With r2SCAN+rVV10, we obtain for Al4PtLaGe2 (R-3m, #166) a maximum plasma frequency over all directions of 3.88 eV and a largest minus smallest principal plasma frequency of 1.51 eV. With r2SCAN+rVV10, we obtain for Mo3Ti2Si3 (Fmm2, #42) a maximum plasma frequency over all directions of 2.49 eV. Calculations on TaTeSe (P3m1, #156) with r2SCAN+rVV10 yield a maximum plasma frequency over all directions of 4.78 eV and an average basal-plane plasma frequency ωpl of 4.78 eV. Calculations on Nb5TaTe4 (P4/mmm, #123) with r2SCAN+rVV10 yield a maximum plasma frequency over all directions of 4.97 eV and a largest minus smallest principal plasma frequency of 3.61 eV. Calculations on Nb6C3P2Cl2 (P-3m1) with r2SCAN+rVV10 yield a maximum plasma frequency over all directions of 4.81 eV and a largest minus smallest principal plasma frequency of 3.92 eV. With r2SCAN+rVV10, we obtain for CuHo2Sb4 (P42/nmc, #137) a maximum plasma frequency over all directions of 5.96 eV and a largest minus smallest principal plasma frequency of 4.36 eV. Calculations on Zr2CTe2 (R-3m, #166) with r2SCAN+rVV10 yield a maximum plasma frequency over all directions of 4.32 eV and a largest minus smallest principal plasma frequency of 3.05 eV. With r2SCAN+rVV10, we obtain for InPdTh (P-62m, #189) a maximum plasma frequency over all directions of 3.54 eV and a largest minus smallest principal plasma frequency of 1.09 eV. With r2SCAN+rVV10, we obtain for TlTe2 (I4/mmm, #139) a maximum plasma frequency over all directions of 8.39 eV and a largest minus smallest principal plasma frequency of 7.93 eV. With r2SCAN+rVV10, we obtain for LiLaI2 (R-3m) a maximum plasma frequency over all directions of 2.93 eV and an ωp,mid/ωp,min of 4.3. Calculations on AlReB (Cmcm, #63) with r2SCAN+rVV10 yield a maximum plasma frequency over all directions of 5.78 eV and a largest minus smallest principal plasma frequency of 3.05 eV. Calculations on Tl6YH (P4/nmm, #129) with r2SCAN+rVV10 yield a maximum plasma frequency over all directions of 5.49 eV and a largest minus smallest principal plasma frequency of 2.85 eV. Calculations on Tl2Ni3IrTe6 (P-3m1) with r2SCAN+rVV10 yield a maximum plasma frequency over all directions of 2.68 eV and a largest minus smallest principal plasma frequency of 0.46 eV. With r2SCAN+rVV10, we obtain for Bi2Pd2Sr (P4/nmm, #129) a maximum plasma frequency over all directions of 4.60 eV and a largest minus smallest principal plasma frequency of 2.32 eV. With r2SCAN+rVV10, we obtain for Y2Ni2I (P63/mmc) a maximum plasma frequency over all directions of 2.47 eV and an ωp,mid/ωp,min of 2.4. Calculations on Mo2BC (Cmcm, #63) with r2SCAN+rVV10 yield a maximum plasma frequency over all directions of 5.58 eV and a largest minus smallest principal plasma frequency of 2.43 eV. Calculations on Ga4Zn4Ca7 (Imm2, #44) with r2SCAN+rVV10 yield a maximum plasma frequency over all directions of 5.05 eV and a largest minus smallest principal plasma frequency of 3.92 eV. Calculations on CuPt2Fe3 (Cmmm, #65) with r2SCAN+rVV10 yield a maximum plasma frequency over all directions of 6.04 eV and an ωp↑² − ωp↓² (↑ majority spin, ↓ minority spin) of 18.4 eV². With r2SCAN+rVV10, we obtain for Ga4Ti2Te (P4/nmm, #129) a maximum plasma frequency over all directions of 4.16 eV and a largest minus smallest principal plasma frequency of 1.99 eV. With r2SCAN+rVV10, we obtain for Zn2KAs2 (P-3m1, #164) a maximum plasma frequency over all directions of 3.71 eV and a largest minus smallest principal plasma frequency of 2.61 eV. Calculations on ZrTaTe6 (P-1) with r2SCAN+rVV10 yield a maximum plasma frequency over all directions of 6.94 eV and an average basal-plane plasma frequency ωpl of 5.12 eV. With r2SCAN+rVV10, we obtain for Nb7B4C4 (Immm, #71) a maximum plasma frequency over all directions of 4.52 eV and a largest minus smallest principal plasma frequency of 2.73 eV. With r2SCAN+rVV10, we obtain for Ga2Cu3NiSr2 (R3m, #160) a maximum plasma frequency over all directions of 6.57 eV and a largest minus smallest principal plasma frequency of 4.51 eV. Calculations on CsPd5BiS2 (P4/mmm) with r2SCAN+rVV10 yield a maximum plasma frequency over all directions of 4.49 eV and a largest minus smallest principal plasma frequency of 3.85 eV. Calculations on PbNb6S8 (P-3) with r2SCAN+rVV10 yield a maximum plasma frequency over all directions of 3.68 eV and a largest minus smallest principal plasma frequency of 3.07 eV. Calculations on Zn2Au4Ca (I4/mmm, #139) with r2SCAN+rVV10 yield a maximum plasma frequency over all directions of 5.56 eV and a largest minus smallest principal plasma frequency of 0.01 eV. With r2SCAN+rVV10, we obtain for IrLuGe (Pnma, #62) a maximum plasma frequency over all directions of 2.67 eV and a largest minus smallest principal plasma frequency of 0.67 eV. With r2SCAN+rVV10, we obtain for Bi2AgY (P4/nmm, #129) a maximum plasma frequency over all directions of 5.41 eV and an ωp,mid/ωp,min of 1.8. Calculations on 1T-Ta2CS2 (P-3m1) with r2SCAN+rVV10 yield a maximum plasma frequency over all directions of 5.05 eV and an average basal-plane plasma frequency ωpl of 5.05 eV. With r2SCAN+rVV10, we obtain for Nb2PTe2 (R-3m, #166) a maximum plasma frequency over all directions of 4.20 eV and a largest minus smallest principal plasma frequency of 3.56 eV. With r2SCAN+rVV10, we obtain for Nb3Te4 (P63/m, #176) a maximum plasma frequency over all directions of 2.70 eV and a largest plasma frequency divided by the smallest of 5.37. With r2SCAN+rVV10, we obtain for Sr2GaSn (Amm2) a maximum plasma frequency over all directions of 3.35 eV and a largest minus smallest principal plasma frequency of 2.40 eV.